Relaxed structures from a DFT study of B on Si's site near the interface of pseudomorphic Si0.75Ge0.25 on Si(001)

They can include metastable forms and reference structures, such as a clean host or a free molecule. Learned potentials proposed many of the starting structures, and made any amorphous part.

A periodic cell (BGe30Si209, charge -1), relaxed in r2SCAN:
240
Lattice="12.174 0 0 0 12.174 0 0 0 32.9198" pbc="T T T"
Si 7.914 0.601 0.689
Si 11.562 1.855 0.693
Si 3.036 3.034 0.711
Si 6.679 4.288 0.691
Ge 10.342 5.477 0.716
Si 1.828 6.686 0.71
Si 5.469 7.928 0.707
Ge 9.12 9.136 0.714
Ge 0.627 10.311 0.691
Si 4.268 11.567 0.716
Ge 0.011 0.027 2.092
Si 3.658 1.218 2.085
Ge 7.309 2.445 2.087
Si 10.967 3.635 2.11
Si 2.406 4.852 2.066
Si 6.105 6.111 2.06
Si 9.749 7.311 2.123
Si 1.229 8.482 2.112
Si 4.856 9.741 2.092
Si 8.472 10.98 2.092
Ge 4.248 5.499 3.446
Si 7.91 6.713 3.446
Si 1.861 0.613 3.475
Si 5.468 1.801 3.469
Si 9.161 3.033 3.484
Si 0.602 4.277 3.468
Si 11.579 7.898 3.483
Si 3.039 9.139 3.474
Si 6.67 10.355 3.47
Ge 10.305 11.571 3.505
Si 7.294 8.52 4.804
Si 10.972 9.713 4.84
Si 2.464 10.977 4.835
Si 6.087 0.006 4.851
Si 9.719 1.247 4.904
Ge 1.209 2.438 4.881
Ge 4.868 3.629 4.888
Ge 8.531 4.881 4.865
Si 0.003 6.08 4.867
Si 3.611 7.322 4.852
Si 7.886 0.644 6.238
Si 1.821 6.686 6.238
Ge 5.478 7.887 6.22
Ge 9.134 9.086 6.218
Ge 0.618 10.371 6.236
Si 4.26 11.618 6.215
Si 11.532 1.831 6.285
Si 3.03 3.052 6.298
Si 6.706 4.256 6.277
Si 10.381 5.469 6.265
Si 3.657 1.228 7.638
Si 7.302 2.443 7.639
Si 2.427 4.88 7.64
Si 6.078 6.055 7.644
Si 9.721 7.254 7.635
Si 1.208 8.502 7.598
Ge 4.88 9.789 7.617
Ge 8.538 10.982 7.634
Si 12.173 0.033 7.659
Si 10.955 3.655 7.657
Si 1.832 0.634 9.01
Si 5.478 1.855 9.004
Si 9.121 3.037 9.02
Si 0.612 4.27 9.021
Si 4.258 5.445 9.01
Si 7.902 6.654 8.994
Ge 11.554 7.92 9.019
Ge 3.004 9.146 9.018
Si 6.709 10.359 9.021
Si 10.376 11.584 9.045
Ge 6.121 0.028 10.404
Si 9.736 1.222 10.396
Si 1.25 2.457 10.384
Si 4.86 3.643 10.409
Si 8.479 4.851 10.381
Si 0.023 6.08 10.405
Ge 3.655 7.271 10.428
Ge 7.313 8.508 10.398
Si 10.954 9.767 10.43
Si 2.378 10.989 10.394
Si 7.96 0.627 11.817
Ge 11.593 1.809 11.781
Si 3.039 3.05 11.793
Si 6.677 4.265 11.782
Ge 10.318 5.513 11.758
Si 1.805 6.678 11.815
Si 5.494 7.878 11.814
Si 9.138 9.163 11.799
Si 0.608 10.344 11.792
Ge 4.221 11.58 11.785
Si 7.32 2.457 13.148
Si 3.601 1.229 13.184
Ge 10.964 3.678 13.214
Si 2.443 4.869 13.175
Si 6.074 6.071 13.192
Si 9.699 7.341 13.162
Si 1.236 8.527 13.154
Ge 4.875 9.713 13.204
Si 8.547 10.969 13.189
Si 0.012 12.136 13.189
Ge 5.472 1.835 14.545
Si 7.901 6.705 14.542
Ge 11.55 7.943 14.54
Si 1.819 0.549 14.566
Si 9.094 3.073 14.557
Si 0.653 4.287 14.571
Si 4.235 5.502 14.573
Si 3.02 9.111 14.581
Si 6.732 10.36 14.565
Si 10.38 11.535 14.566
Ge 9.724 1.216 15.924
Ge 1.228 2.42 15.932
Si 4.864 3.69 15.935
Si 8.517 4.892 15.921
Si 7.312 8.526 15.918
Si 6.078 12.154 15.936
Ge 0.061 6.112 15.995
Si 3.601 7.31 15.973
Si 11.001 9.758 15.99
Si 2.391 10.905 15.967
Si 7.879 0.59 17.309
Si 11.571 1.79 17.327
Si 3.059 3.094 17.313
Si 6.696 4.284 17.285
Si 10.338 5.467 17.298
Si 5.471 7.934 17.268
Si 9.14 9.117 17.28
Si 4.24 11.557 17.276
Si 0.676 10.146 17.44
Si 1.792 6.917 17.469
Si 3.643 1.229 18.64
Si 7.296 2.443 18.643
Si 2.427 4.947 18.644
Si 6.101 6.116 18.642
B 1.222 8.531 18.646
Si 0.014 12.098 18.638
Si 10.964 3.639 18.657
Si 9.815 7.322 18.657
Si 4.792 9.722 18.652
Si 8.499 10.932 18.652
Si 11.778 7.983 19.841
Si 2.835 9.068 19.846
Si 1.815 0.602 20.001
Si 5.471 1.827 20.002
Si 9.129 3.041 20.005
Si 0.621 4.276 20.006
Si 4.269 5.495 20.007
Si 7.951 6.716 19.99
Si 6.65 10.329 19.994
Si 10.342 11.549 20.002
Si 0.013 6.145 21.304
Si 3.613 7.348 21.306
Si 10.993 9.698 21.304
Si 2.425 10.908 21.305
Si 9.736 1.208 21.356
Si 1.217 2.437 21.352
Si 4.869 3.659 21.357
Si 8.524 4.879 21.353
Si 7.301 8.521 21.357
Si 6.081 12.167 21.354
Si 7.91 0.602 22.713
Si 11.564 1.828 22.712
Si 3.041 3.044 22.714
Si 6.698 4.264 22.713
Si 10.368 5.505 22.681
Si 1.828 6.696 22.701
Si 5.45 7.921 22.685
Si 9.155 9.122 22.684
Si 0.606 10.351 22.698
Si 4.241 11.542 22.686
Si 3.645 1.203 24.056
Si 7.304 2.433 24.071
Si 10.96 3.671 24.055
Si 2.432 4.874 24.07
Si 6.07 6.096 24.058
Si 9.739 7.306 24.065
Si 1.216 8.524 24.063
Si 4.868 9.738 24.066
Si 8.536 10.946 24.06
Si 0 12.172 24.069
Si 1.824 0.61 25.431
Si 5.473 1.817 25.423
Si 9.134 3.051 25.423
Si 0.607 4.265 25.432
Si 4.257 5.478 25.431
Si 7.906 6.698 25.42
Si 11.565 7.916 25.429
Si 3.041 9.132 25.428
Si 6.702 10.343 25.421
Si 10.35 11.567 25.433
Si 9.741 1.224 26.793
Si 1.216 2.438 26.794
Si 4.866 3.646 26.787
Si 8.513 4.871 26.788
Si 12.17 6.09 26.796
Si 3.65 7.306 26.791
Si 7.305 8.52 26.791
Si 10.957 9.74 26.796
Si 2.436 10.958 26.793
Si 6.089 12.169 26.788
Si 7.91 0.611 28.153
Si 11.566 1.83 28.16
Si 3.044 3.045 28.157
Si 6.69 4.256 28.154
Si 10.34 5.477 28.154
Si 1.825 6.699 28.157
Si 5.478 7.91 28.151
Si 9.129 9.133 28.157
Si 0.611 10.35 28.157
Si 4.261 11.565 28.156
Si 0.004 0.002 29.52
Si 3.653 1.22 29.522
Si 7.298 2.432 29.522
Si 10.953 3.655 29.526
Si 2.436 4.873 29.519
Si 6.078 6.083 29.516
Si 9.732 7.302 29.517
Si 1.22 8.525 29.521
Si 4.873 9.735 29.513
Si 8.521 10.962 29.52
Si 1.828 0.61 30.887
Si 5.473 1.828 30.895
Si 9.123 3.04 30.886
Si 0.613 4.266 30.885
Si 4.255 5.481 30.892
Si 7.901 6.696 30.877
Si 11.562 7.909 30.873
Si 3.053 9.127 30.883
Si 6.691 10.351 30.881
Si 10.35 11.574 30.88
Si 8.494 4.867 32.236
Si 0.018 6.098 32.244
Si 7.275 8.517 32.239
Si 10.952 9.736 32.219
Si 2.472 10.962 32.238
Si 9.741 1.219 32.257
Si 1.219 2.439 32.251
Si 4.856 3.655 32.261
Si 3.649 7.305 32.264
Si 6.085 12.172 32.256

A periodic cell (BGe30Si209, net moment 1 μB), relaxed in r2SCAN:
240
Lattice="12.174 0 0 0 12.174 0 0 0 32.9198" pbc="T T T"
Si 7.916 0.6 0.686
Si 11.565 1.855 0.69
Si 3.039 3.034 0.708
Si 6.682 4.288 0.688
Ge 10.345 5.476 0.712
Si 1.831 6.686 0.706
Si 5.471 7.927 0.704
Ge 9.122 9.135 0.711
Ge 0.63 10.31 0.688
Si 4.27 11.567 0.713
Ge 0.013 0.028 2.088
Si 3.659 1.218 2.082
Ge 7.31 2.446 2.084
Si 10.969 3.635 2.107
Si 2.408 4.853 2.063
Si 6.107 6.111 2.057
Si 9.751 7.311 2.12
Si 1.23 8.483 2.108
Si 4.857 9.741 2.088
Si 8.473 10.98 2.088
Ge 4.251 5.5 3.443
Si 7.913 6.713 3.443
Si 1.864 0.613 3.472
Si 5.471 1.8 3.466
Si 9.164 3.032 3.481
Si 0.605 4.278 3.464
Si 11.582 7.897 3.48
Si 3.041 9.139 3.47
Si 6.672 10.356 3.466
Ge 10.308 11.571 3.5
Si 6.088 0.007 4.848
Si 3.612 7.323 4.848
Si 7.296 8.521 4.8
Si 10.973 9.714 4.836
Si 2.466 10.978 4.832
Si 9.72 1.248 4.901
Ge 1.21 2.438 4.877
Ge 4.87 3.63 4.884
Ge 8.533 4.882 4.861
Si 0.005 6.082 4.864
Si 7.889 0.645 6.234
Si 1.825 6.687 6.235
Ge 5.481 7.887 6.216
Ge 9.137 9.086 6.214
Ge 0.62 10.372 6.232
Si 4.262 11.619 6.212
Si 11.535 1.831 6.281
Si 3.033 3.052 6.294
Si 6.709 4.256 6.274
Si 10.384 5.469 6.262
Si 3.658 1.229 7.636
Si 7.304 2.445 7.637
Si 2.429 4.882 7.637
Si 6.079 6.057 7.641
Si 9.723 7.255 7.631
Si 1.209 8.505 7.596
Ge 4.882 9.79 7.613
Ge 8.54 10.983 7.63
Si 0 0.034 7.655
Si 10.957 3.657 7.654
Si 1.835 0.634 9.006
Si 5.481 1.856 9.001
Si 9.126 3.038 9.017
Si 0.615 4.27 9.018
Si 4.262 5.445 9.007
Si 7.906 6.654 8.991
Ge 11.558 7.92 9.017
Ge 3.009 9.147 9.015
Si 6.713 10.358 9.017
Si 10.38 11.584 9.042
Ge 6.122 0.029 10.401
Si 9.736 1.224 10.394
Si 1.252 2.458 10.381
Si 4.862 3.645 10.407
Si 8.481 4.853 10.379
Si 0.025 6.082 10.402
Ge 3.657 7.273 10.426
Ge 7.314 8.509 10.396
Si 10.955 9.768 10.428
Si 2.378 10.991 10.392
Si 7.962 0.626 11.814
Ge 11.596 1.808 11.777
Si 3.042 3.05 11.79
Si 6.68 4.265 11.78
Ge 10.323 5.513 11.756
Si 1.809 6.679 11.814
Si 5.499 7.878 11.812
Si 9.142 9.163 11.798
Si 0.612 10.345 11.79
Ge 4.225 11.579 11.782
Si 7.32 2.458 13.146
Si 3.602 1.231 13.183
Ge 10.965 3.68 13.212
Si 2.445 4.871 13.175
Si 6.077 6.073 13.192
Si 9.7 7.343 13.162
Si 1.238 8.53 13.153
Ge 4.876 9.715 13.203
Si 8.547 10.971 13.188
Si 0.013 12.139 13.188
Ge 5.475 1.834 14.543
Si 7.906 6.704 14.542
Ge 11.556 7.942 14.54
Si 1.824 0.549 14.565
Si 9.098 3.071 14.555
Si 0.657 4.285 14.569
Si 4.239 5.502 14.572
Si 3.024 9.111 14.58
Si 6.736 10.359 14.564
Si 10.383 11.535 14.564
Ge 9.724 1.218 15.923
Ge 1.229 2.422 15.932
Si 4.865 3.691 15.934
Si 8.518 4.893 15.921
Si 7.313 8.527 15.918
Si 6.078 12.155 15.934
Ge 0.061 6.113 15.994
Si 3.603 7.311 15.974
Si 11 9.761 15.99
Si 2.392 10.908 15.966
Si 7.882 0.588 17.307
Si 11.574 1.787 17.325
Si 3.063 3.092 17.312
Si 6.7 4.28 17.283
Si 10.342 5.464 17.297
Si 5.476 7.932 17.268
Si 9.144 9.115 17.28
Si 4.243 11.556 17.275
Si 0.68 10.143 17.437
Si 1.798 6.913 17.468
Si 3.644 1.228 18.639
Si 7.297 2.442 18.642
Si 2.428 4.946 18.645
Si 6.102 6.114 18.642
B 1.219 8.532 18.643
Si 0.014 12.097 18.637
Si 10.964 3.639 18.656
Si 9.815 7.322 18.657
Si 4.793 9.722 18.651
Si 8.5 10.932 18.651
Si 11.783 7.979 19.839
Si 2.839 9.062 19.842
Si 1.819 0.597 19.998
Si 5.475 1.823 20.001
Si 9.132 3.037 20.003
Si 0.624 4.272 20.004
Si 4.274 5.491 20.006
Si 7.954 6.712 19.989
Si 6.654 10.325 19.992
Si 10.346 11.545 20
Si 1.217 2.433 21.35
Si 0.013 6.143 21.302
Si 3.613 7.345 21.303
Si 10.993 9.695 21.301
Si 2.425 10.905 21.301
Si 9.737 1.206 21.354
Si 4.87 3.656 21.356
Si 8.525 4.876 21.352
Si 7.301 8.519 21.355
Si 6.082 12.165 21.353
Si 7.914 0.598 22.711
Si 11.567 1.824 22.71
Si 3.044 3.039 22.711
Si 6.7 4.259 22.711
Si 10.37 5.501 22.68
Si 1.831 6.691 22.698
Si 5.453 7.916 22.683
Si 9.158 9.117 22.681
Si 0.609 10.346 22.694
Si 4.244 11.537 22.683
Si 3.646 1.199 24.053
Si 7.306 2.43 24.069
Si 10.961 3.668 24.052
Si 2.432 4.87 24.067
Si 6.071 6.093 24.055
Si 9.739 7.303 24.063
Si 1.217 8.521 24.059
Si 4.869 9.735 24.063
Si 8.538 10.942 24.057
Si 0 12.169 24.066
Si 1.827 0.605 25.428
Si 5.475 1.813 25.419
Si 9.137 3.047 25.42
Si 0.61 4.261 25.429
Si 4.26 5.473 25.428
Si 7.908 6.694 25.417
Si 11.568 7.912 25.427
Si 3.043 9.127 25.425
Si 6.705 10.339 25.418
Si 10.353 11.563 25.43
Si 9.742 1.221 26.789
Si 1.217 2.435 26.791
Si 4.867 3.643 26.784
Si 8.514 4.868 26.785
Si 12.171 6.087 26.793
Si 3.65 7.303 26.788
Si 7.306 8.517 26.788
Si 10.958 9.737 26.793
Si 2.436 10.955 26.79
Si 6.09 12.166 26.784
Si 7.913 0.609 28.15
Si 5.48 7.908 28.148
Si 11.569 1.827 28.157
Si 3.046 3.042 28.153
Si 6.692 4.252 28.151
Si 10.342 5.474 28.151
Si 1.828 6.696 28.154
Si 9.131 9.13 28.154
Si 0.613 10.347 28.154
Si 4.264 11.562 28.152
Si 0.005 0 29.517
Si 3.654 1.218 29.519
Si 7.299 2.43 29.519
Si 10.954 3.653 29.523
Si 2.437 4.871 29.516
Si 6.078 6.08 29.513
Si 9.733 7.3 29.514
Si 1.221 8.523 29.518
Si 4.873 9.733 29.51
Si 8.521 10.96 29.517
Si 1.831 0.609 30.884
Si 5.476 1.826 30.892
Si 9.125 3.039 30.883
Si 0.616 4.264 30.881
Si 4.258 5.479 30.889
Si 7.903 6.694 30.874
Si 11.565 7.907 30.87
Si 3.055 9.125 30.881
Si 6.693 10.35 30.878
Si 10.352 11.572 30.877
Si 1.22 2.438 32.248
Si 8.495 4.866 32.233
Si 0.019 6.097 32.24
Si 7.276 8.515 32.235
Si 10.953 9.736 32.216
Si 2.473 10.961 32.235
Si 9.742 1.218 32.254
Si 4.857 3.654 32.258
Si 3.65 7.304 32.261
Si 6.086 12.171 32.253

A periodic cell (BGe30Si209, charge +1), relaxed in r2SCAN:
240
Lattice="12.174 0 0 0 12.174 0 0 0 32.9198" pbc="T T T"
Si 7.916 0.6 0.685
Si 11.565 1.855 0.689
Si 3.04 3.034 0.708
Si 6.682 4.288 0.688
Ge 10.345 5.476 0.711
Si 1.831 6.686 0.705
Si 5.471 7.927 0.703
Ge 9.122 9.136 0.71
Ge 0.629 10.311 0.688
Si 4.27 11.567 0.712
Ge 0.011 0.03 2.088
Si 3.658 1.22 2.081
Ge 7.309 2.448 2.084
Si 10.969 3.637 2.106
Si 2.407 4.855 2.062
Si 6.106 6.113 2.057
Si 9.75 7.313 2.119
Si 1.229 8.484 2.107
Si 4.856 9.742 2.087
Si 8.471 10.982 2.088
Ge 4.253 5.501 3.443
Si 7.914 6.715 3.443
Si 1.865 0.614 3.471
Si 5.472 1.802 3.465
Si 9.165 3.034 3.48
Si 0.607 4.279 3.464
Si 11.583 7.898 3.479
Si 3.042 9.14 3.469
Si 6.672 10.357 3.465
Ge 10.308 11.572 3.498
Si 6.088 0.01 4.848
Si 3.612 7.326 4.848
Si 7.295 8.525 4.8
Si 10.972 9.717 4.835
Si 2.465 10.98 4.831
Si 9.72 1.251 4.9
Ge 1.21 2.441 4.876
Ge 4.87 3.634 4.884
Ge 8.533 4.885 4.861
Si 0.005 6.085 4.864
Si 7.891 0.647 6.234
Si 1.827 6.689 6.236
Ge 5.484 7.888 6.215
Ge 9.139 9.089 6.214
Ge 0.622 10.374 6.231
Si 4.263 11.62 6.211
Si 11.537 1.833 6.28
Si 3.035 3.054 6.293
Si 6.711 4.258 6.273
Si 10.386 5.471 6.261
Si 3.659 1.233 7.636
Si 7.305 2.449 7.637
Si 2.429 4.885 7.637
Si 6.079 6.06 7.641
Si 9.723 7.259 7.631
Si 1.209 8.509 7.596
Ge 4.881 9.794 7.612
Ge 8.54 10.988 7.63
Si 0 0.037 7.655
Si 10.957 3.661 7.654
Si 1.837 0.636 9.005
Si 5.483 1.858 9
Si 9.129 3.04 9.018
Si 0.617 4.272 9.018
Si 4.264 5.446 9.007
Si 7.91 6.656 8.991
Ge 11.56 7.922 9.017
Ge 3.012 9.149 9.016
Si 6.715 10.36 9.016
Si 10.382 11.586 9.042
Ge 6.122 0.033 10.401
Si 9.736 1.228 10.395
Si 1.253 2.462 10.382
Si 4.863 3.649 10.409
Si 8.482 4.857 10.381
Si 0.027 6.087 10.403
Ge 3.657 7.277 10.426
Ge 7.315 8.513 10.396
Si 10.955 9.772 10.429
Si 2.378 10.996 10.393
Si 7.964 0.628 11.815
Ge 11.599 1.81 11.777
Si 3.045 3.051 11.79
Si 6.684 4.268 11.781
Ge 10.327 5.515 11.757
Si 1.813 6.681 11.814
Si 5.502 7.879 11.812
Si 9.145 9.164 11.799
Si 0.614 10.346 11.79
Ge 4.228 11.581 11.783
Si 7.32 2.461 13.147
Si 3.601 1.234 13.185
Ge 10.965 3.683 13.213
Si 2.446 4.874 13.176
Si 6.077 6.077 13.193
Si 9.7 7.347 13.165
Si 1.238 8.534 13.155
Ge 4.875 9.718 13.203
Si 8.546 10.974 13.189
Si 0.012 12.143 13.19
Ge 5.478 1.834 14.543
Si 7.909 6.705 14.543
Ge 11.559 7.941 14.541
Si 1.826 0.548 14.566
Si 9.101 3.071 14.556
Si 0.661 4.285 14.568
Si 4.243 5.503 14.573
Si 3.027 9.111 14.581
Si 6.738 10.358 14.565
Si 10.385 11.535 14.565
Ge 9.722 1.219 15.925
Ge 1.229 2.424 15.934
Si 4.865 3.693 15.935
Si 8.518 4.895 15.923
Si 7.312 8.528 15.92
Si 6.076 12.156 15.935
Ge 0.06 6.114 15.995
Si 3.604 7.314 15.975
Si 10.998 9.763 15.992
Si 2.391 10.909 15.969
Si 7.883 0.586 17.308
Si 11.577 1.786 17.325
Si 3.067 3.091 17.314
Si 6.703 4.279 17.284
Si 10.345 5.462 17.299
Si 5.479 7.93 17.27
Si 9.146 9.114 17.282
Si 4.245 11.554 17.276
Si 0.682 10.141 17.438
Si 1.802 6.912 17.47
Si 3.643 1.228 18.641
Si 7.295 2.442 18.643
Si 2.427 4.946 18.646
Si 6.101 6.114 18.643
B 1.214 8.533 18.644
Si 0.011 12.098 18.636
Si 10.963 3.639 18.657
Si 9.812 7.323 18.658
Si 4.791 9.721 18.652
Si 8.496 10.932 18.653
Si 11.783 7.975 19.839
Si 2.841 9.057 19.841
Si 1.821 0.593 19.998
Si 5.477 1.819 20.002
Si 9.133 3.033 20.003
Si 0.627 4.268 20.005
Si 4.276 5.487 20.007
Si 7.956 6.708 19.99
Si 6.654 10.322 19.993
Si 10.346 11.541 20
Si 0.011 6.141 21.302
Si 3.611 7.343 21.303
Si 10.99 9.693 21.301
Si 2.423 10.902 21.301
Si 9.735 1.205 21.355
Si 1.215 2.431 21.35
Si 4.869 3.654 21.356
Si 8.524 4.874 21.352
Si 7.299 8.517 21.355
Si 6.08 12.163 21.353
Si 7.914 0.593 22.711
Si 11.568 1.82 22.709
Si 3.045 3.034 22.711
Si 6.702 4.256 22.711
Si 10.371 5.497 22.679
Si 1.832 6.687 22.698
Si 5.454 7.912 22.682
Si 9.158 9.113 22.681
Si 0.609 10.341 22.693
Si 4.244 11.533 22.682
Si 3.644 1.196 24.053
Si 7.304 2.427 24.068
Si 10.96 3.666 24.052
Si 2.43 4.867 24.067
Si 6.069 6.09 24.055
Si 9.737 7.3 24.063
Si 1.214 8.518 24.059
Si 4.866 9.732 24.062
Si 8.534 10.939 24.056
Si 12.172 12.166 24.065
Si 1.826 0.601 25.427
Si 5.475 1.809 25.419
Si 9.137 3.044 25.42
Si 0.61 4.258 25.428
Si 4.26 5.47 25.428
Si 7.908 6.691 25.417
Si 11.567 7.908 25.427
Si 3.043 9.123 25.425
Si 6.704 10.335 25.418
Si 10.352 11.559 25.43
Si 9.74 1.219 26.788
Si 1.215 2.432 26.79
Si 4.865 3.641 26.783
Si 8.512 4.866 26.785
Si 12.169 6.085 26.793
Si 3.648 7.3 26.787
Si 7.303 8.515 26.787
Si 10.955 9.735 26.793
Si 2.433 10.952 26.789
Si 6.087 12.164 26.783
Si 7.912 0.606 28.149
Si 5.479 7.905 28.147
Si 11.568 1.825 28.156
Si 3.045 3.04 28.152
Si 6.691 4.25 28.15
Si 10.342 5.472 28.151
Si 1.827 6.693 28.154
Si 9.131 9.127 28.154
Si 0.612 10.344 28.154
Si 4.263 11.56 28.152
Si 0.003 0 29.516
Si 3.652 1.217 29.518
Si 7.297 2.429 29.518
Si 10.952 3.652 29.523
Si 2.434 4.87 29.515
Si 6.076 6.079 29.512
Si 9.731 7.299 29.514
Si 1.219 8.522 29.518
Si 4.871 9.732 29.51
Si 8.519 10.959 29.516
Si 1.83 0.608 30.884
Si 5.475 1.825 30.891
Si 9.125 3.037 30.882
Si 0.615 4.263 30.881
Si 4.257 5.478 30.888
Si 7.902 6.694 30.874
Si 11.564 7.906 30.87
Si 3.055 9.124 30.88
Si 6.693 10.349 30.878
Si 10.351 11.571 30.876
Si 1.219 2.438 32.248
Si 8.494 4.867 32.232
Si 0.017 6.097 32.24
Si 7.274 8.516 32.235
Si 10.95 9.737 32.216
Si 2.471 10.961 32.235
Si 9.741 1.219 32.253
Si 4.856 3.654 32.257
Si 3.649 7.304 32.26
Si 6.084 12.172 32.252

A periodic cell (BGe30Si209, charge -1), relaxed in HSE06:
240
Lattice="12.174 0 0 0 12.174 0 0 0 32.9198" pbc="T T T"
Si 7.914 0.599 0.681
Si 11.564 1.855 0.686
Si 3.037 3.032 0.704
Si 6.679 4.289 0.683
Ge 10.343 5.475 0.709
Si 1.83 6.684 0.703
Si 5.469 7.928 0.7
Ge 9.12 9.135 0.708
Ge 0.63 10.308 0.685
Si 4.27 11.566 0.71
Ge 0.012 0.026 2.086
Si 3.659 1.216 2.078
Ge 7.31 2.444 2.081
Si 10.97 3.632 2.104
Si 2.406 4.85 2.058
Si 6.107 6.111 2.052
Si 9.752 7.31 2.119
Si 1.231 8.478 2.107
Si 4.856 9.739 2.086
Si 8.469 10.98 2.086
Ge 4.249 5.497 3.439
Si 7.911 6.711 3.439
Si 1.865 0.611 3.47
Si 5.469 1.796 3.463
Si 9.164 3.029 3.48
Si 0.603 4.276 3.462
Si 11.582 7.893 3.479
Si 3.04 9.136 3.468
Si 6.668 10.354 3.464
Ge 10.304 11.569 3.501
Si 6.088 0.004 4.846
Si 3.61 7.32 4.847
Si 7.295 8.517 4.795
Si 10.974 9.709 4.835
Si 2.468 10.976 4.829
Si 9.719 1.246 4.903
Ge 1.209 2.435 4.878
Ge 4.869 3.626 4.885
Ge 8.533 4.879 4.861
Si 0.005 6.077 4.863
Si 7.885 0.643 6.234
Si 1.823 6.681 6.234
Ge 5.479 7.882 6.216
Ge 9.135 9.08 6.214
Ge 0.62 10.37 6.233
Si 4.261 11.618 6.21
Si 11.531 1.828 6.285
Si 3.031 3.049 6.298
Si 6.708 4.252 6.276
Si 10.385 5.464 6.263
Si 3.658 1.225 7.637
Si 7.303 2.44 7.637
Si 2.428 4.877 7.638
Si 6.078 6.049 7.642
Si 9.721 7.246 7.633
Si 1.208 8.498 7.594
Ge 4.882 9.788 7.613
Ge 8.542 10.979 7.63
Si 0 0.031 7.659
Si 10.956 3.652 7.658
Si 1.834 0.632 9.008
Si 5.479 1.853 9.003
Si 9.122 3.032 9.019
Si 0.614 4.266 9.02
Si 4.259 5.439 9.009
Si 7.903 6.647 8.992
Ge 11.555 7.916 9.019
Ge 3.005 9.143 9.017
Si 6.712 10.356 9.02
Si 10.38 11.581 9.046
Ge 6.124 0.026 10.405
Si 9.737 1.219 10.396
Si 1.254 2.454 10.382
Si 4.861 3.639 10.409
Si 8.478 4.845 10.379
Si 0.026 6.076 10.405
Ge 3.656 7.265 10.429
Ge 7.315 8.502 10.398
Si 10.955 9.765 10.432
Si 2.375 10.988 10.393
Si 7.963 0.625 11.82
Ge 11.596 1.805 11.782
Si 3.04 3.048 11.794
Si 6.677 4.261 11.783
Ge 10.317 5.511 11.757
Si 1.805 6.674 11.819
Si 5.497 7.872 11.818
Si 9.139 9.162 11.801
Si 0.61 10.34 11.793
Ge 4.22 11.577 11.786
Si 7.322 2.455 13.148
Si 3.599 1.227 13.186
Ge 10.965 3.676 13.216
Si 2.445 4.865 13.178
Si 6.076 6.066 13.196
Si 9.697 7.34 13.164
Si 1.238 8.524 13.155
Ge 4.877 9.709 13.209
Si 8.549 10.967 13.192
Si 0.014 12.131 13.192
Ge 5.473 1.833 14.548
Si 7.901 6.703 14.545
Ge 11.55 7.942 14.543
Si 1.82 0.544 14.569
Si 9.093 3.073 14.56
Si 0.656 4.285 14.574
Si 4.235 5.5 14.576
Si 3.019 9.107 14.586
Si 6.736 10.358 14.569
Si 10.381 11.533 14.568
Ge 9.723 1.215 15.927
Ge 1.23 2.416 15.936
Si 4.865 3.69 15.939
Si 8.516 4.891 15.925
Si 7.313 8.523 15.921
Si 6.078 12.15 15.94
Ge 0.063 6.111 16
Si 3.602 7.307 15.977
Si 11.002 9.758 15.995
Si 2.391 10.902 15.97
Si 7.878 0.588 17.315
Si 11.571 1.788 17.333
Si 3.062 3.094 17.318
Si 6.696 4.284 17.288
Si 10.337 5.464 17.302
Si 5.471 7.933 17.27
Si 9.141 9.116 17.284
Si 4.239 11.555 17.28
Si 0.677 10.143 17.444
Si 1.794 6.917 17.474
Si 3.644 1.228 18.643
Si 7.296 2.442 18.646
Si 2.428 4.947 18.648
Si 6.102 6.116 18.645
B 1.223 8.531 18.648
Si 0.015 12.095 18.641
Si 10.964 3.639 18.661
Si 9.816 7.321 18.66
Si 4.791 9.72 18.655
Si 8.499 10.93 18.656
Si 11.781 7.983 19.841
Si 2.833 9.067 19.846
Si 1.815 0.601 20.003
Si 5.472 1.826 20.005
Si 9.128 3.041 20.007
Si 0.622 4.277 20.008
Si 4.27 5.495 20.01
Si 7.952 6.716 19.992
Si 6.65 10.328 19.996
Si 10.343 11.548 20.004
Si 0.013 6.146 21.304
Si 3.613 7.348 21.306
Si 10.995 9.697 21.303
Si 2.425 10.907 21.304
Si 9.736 1.208 21.357
Si 1.217 2.437 21.353
Si 4.87 3.659 21.358
Si 8.524 4.879 21.354
Si 7.301 8.521 21.359
Si 6.082 12.166 21.355
Si 7.911 0.602 22.713
Si 11.564 1.829 22.712
Si 3.041 3.044 22.714
Si 6.698 4.264 22.713
Si 10.368 5.506 22.681
Si 1.828 6.697 22.7
Si 5.45 7.921 22.685
Si 9.156 9.122 22.683
Si 0.606 10.352 22.697
Si 4.241 11.542 22.685
Si 0 -0.001 24.068
Si 3.646 1.202 24.054
Si 7.305 2.433 24.07
Si 10.961 3.671 24.053
Si 2.431 4.874 24.069
Si 6.07 6.096 24.057
Si 9.739 7.306 24.064
Si 1.216 8.525 24.061
Si 4.869 9.739 24.065
Si 8.537 10.945 24.058
Si 1.824 0.61 25.429
Si 5.473 1.817 25.42
Si 9.135 3.051 25.421
Si 0.607 4.266 25.429
Si 4.257 5.478 25.428
Si 7.905 6.698 25.418
Si 11.565 7.916 25.427
Si 3.041 9.132 25.426
Si 6.702 10.343 25.419
Si 10.35 11.568 25.431
Si 9.741 1.224 26.789
Si 1.217 2.438 26.791
Si 4.866 3.646 26.783
Si 8.514 4.871 26.785
Si 12.17 6.091 26.793
Si 3.649 7.306 26.787
Si 7.306 8.52 26.787
Si 10.958 9.74 26.793
Si 2.436 10.958 26.79
Si 6.089 12.169 26.784
Si 7.911 0.611 28.148
Si 6.69 4.255 28.149
Si 10.34 5.477 28.149
Si 5.478 7.91 28.146
Si 11.567 1.831 28.156
Si 3.044 3.046 28.152
Si 1.826 6.699 28.152
Si 9.13 9.133 28.153
Si 0.611 10.35 28.153
Si 4.262 11.565 28.151
Si 0.005 0.003 29.514
Si 3.654 1.22 29.517
Si 7.298 2.432 29.517
Si 10.954 3.655 29.522
Si 2.436 4.873 29.514
Si 6.077 6.082 29.51
Si 9.732 7.301 29.511
Si 1.221 8.525 29.516
Si 4.873 9.735 29.508
Si 8.521 10.962 29.515
Si 1.829 0.61 30.881
Si 5.474 1.828 30.889
Si 9.123 3.039 30.88
Si 0.615 4.266 30.878
Si 4.255 5.48 30.886
Si 7.9 6.696 30.87
Si 11.563 7.908 30.865
Si 3.055 9.126 30.877
Si 6.691 10.351 30.875
Si 10.351 11.574 30.873
Si 9.742 1.219 32.25
Si 1.22 2.438 32.244
Si 8.493 4.866 32.228
Si 0.019 6.098 32.236
Si 7.273 8.515 32.231
Si 10.952 9.735 32.21
Si 2.475 10.961 32.231
Si 6.086 12.171 32.249
Si 4.856 3.654 32.255
Si 3.65 7.305 32.258
